{"compound": "4H-SiC", "space_group": "P63mc", "system": "complex of a silicon monovacancy and fluorine at the carbon position (VSi–FC), 4H polytype, charge -2, spin 1/2, on the hexagonal site of Si and the quasi-cubic site of C, about C1 symmetry, nucleus: C with 3 Si at 1.78 to 1.79 Å, 3.35 Å from the atom with the most spin", "method": "HSE06", "¹³C hyperfine tensor eigenvalue with the smallest absolute value [MHz]": 15.3, "A(¹³C) principal value (second largest in magnitude) [MHz]": 15.5, "¹³C hyperfine tensor eigenvalue with the largest absolute value [MHz]": 30.8, "core polarisation term of the ¹³C isotropic HFCC [MHz]": -5.33}
{"compound": "diamond (C)", "system": "substitutional arsenic (AsC), charge 0, spin 1/2, about C3v symmetry, nucleus: C with 4 C at 1.53 to 1.55 Å, 4.38 Å from the atom with the most spin, mean of 3 alike", "method": "HSE06", "remark": "the cell is far too small for this state", "¹³C hyperfine tensor eigenvalue with the smallest absolute value [MHz]": 36.1, "A(¹³C) principal value (second largest in magnitude) [MHz]": 36.2, "¹³C hyperfine tensor eigenvalue with the largest absolute value [MHz]": 37.2, "core polarisation term of the ¹³C isotropic HFCC [MHz]": 0.90}